formula & space group & case & theory & remark & average DOS within approximately ±0.4 eV of the Fermi level [states/eV per atom] \\
\hline
TiSi & Cmmm & zirconium atom occupying a titanium lattice site, on 1 of 16 sublattice sites & r2SCAN meta-GGA & - & 0.557 \\
ordered In$_{0.5}$Ga$_{0.5}$P & R$\bar{3}$m & neutral indium vacancy, supercell of 28 atoms & r2SCAN+D3(BJ) & - & 0.495 \\
NbW2MoS8 & P-6m2 & neutral S vacancy (site 3 of 4), 36-atom cell & GFN1-xTB (tight binding) & doubtful: it relaxed to a cell whose proportions differ from the given one's by over 8% & 0.256 \\
TaSi$_{4}$C$_{5}$ & P3m1 & lutetium atom occupying a tantalum lattice site, on 1 of 4 sublattice sites & DFT (PBEsol) & - & 0.159 \\
WMoSi4 & Cmme & neutral W vacancy, 36-atom cell & r2SCAN meta-GGA & - & 0.103 \\
Hg$_{2}$Ga$_{2}$Se$_{3}$Te & P3m1 & cadmium atom occupying a mercury lattice site (1-fold site), 12.5% Cd-doped & PBE+D3(BJ) & - & 0.432 \\
Cu$_{2}$Sb & P4/nmm & zinc atom occupying a copper lattice site (9-fold site), on 1 of 16 sublattice sites & RPBE & - & 0.277 \\
ZrSnTe$_{4}$ & P2/m & neutral antisite tin on the tellurium sublattice (next to 2 Sn and 1 Zr), supercell of 24 atoms & DFT-LDA & - & 0.432 \\
ordered Sn$_{0.3}$Si$_{0.7}$ & R3m & - & r2SCAN meta-GGA & - & 0.051 \\
L12 HfIr$_{3}$ & - & - & LAK & - & 0.635 \\
HfC & I4/mmm & Sc substituting for Hf, under +0.5% of biaxial strain in the (001) plane, 25% Sc & DFT (PBEsol) & - & 0.266 \\
Ge$_{3}$Si$_{2}$C & P3m1 & neutral antisite silicon on the carbon sublattice, supercell of 24 atoms & r2SCAN meta-GGA & - & 0.091 \\